{"formula": "AlTaO4", "sg": "Cmcm", "xc": "RPA@r²SCAN", "E_f [eV/atom]": -3.0}
{"formula": "GeSi5", "sg": "P3m1", "xc": "LDA", "remark": "doubtful: it includes the strain energy of another functional's geometry", "E_f [eV/atom]": 0.0}
{"formula": "Al8NAs4Sb3", "sg": "R3m", "xc": "PBEsol", "E_f [eV/atom]": -0.2}
{"formula": "La2Ni2Au3", "sg": "C2/m", "xc": "PBEsol", "E_f [eV/atom]": -0.6}
{"formula": "Na3VTe4", "sg": "I-43m", "xc": "LDA", "E_f [eV/atom]": -0.5}
{"formula": "Ru2PtNiAl4", "sg": "P4mm", "xc": "TM", "E_f [eV/atom]": -0.7}
{"formula": "In4Al2SbAs5", "sg": "P3m1", "xc": "LDA", "remark": "doubtful: it includes the strain energy of another functional's geometry", "E_f [eV/atom]": -0.2}
{"formula": "Li3YAs2", "sg": "P-3m1", "xc": "vdW-DF-cx", "remark": "doubtful: it includes the strain energy of another functional's geometry", "E_f [eV/atom]": -1.0}
{"formula": "Zr6AuSn", "sg": "Pm-3", "xc": "AM05", "E_f [eV/atom]": -0.4}
{"formula": "OsTl2", "sg": "Fddd", "xc": "PET-OMAD-S (machine-learned potential)", "remark": "doubtful", "E_f [eV/atom]": 0.9}
{"formula": "Sr2ZrNi3Sb4", "sg": "P-4m2", "xc": "MACE-MPA-0 (machine-learned potential)", "E_f [eV/atom]": -0.5}
{"formula": "Zr4Co4AlSn", "sg": "C2/m", "xc": "vdW-DF-cx", "remark": "doubtful: it includes the strain energy of another functional's geometry", "E_f [eV/atom]": -0.5}
{"formula": "PdNiCuIn", "sg": "Pmmm", "xc": "PBEsol", "E_f [eV/atom]": -0.2}
{"formula": "V7Ru", "sg": "I4/mmm", "xc": "rSCAN", "remark": "doubtful: it includes the strain energy of another functional's geometry", "E_f [eV/atom]": -0.2}
{"formula": "AsS2", "sg": "P-3m1", "xc": "LDA", "remark": "doubtful: it includes the strain energy of another functional's geometry", "E_f [eV/atom]": -0.1}
{"formula": "SnPb2Si13", "sg": "P-42m", "xc": "SG4", "E_f [eV/atom]": 0.2}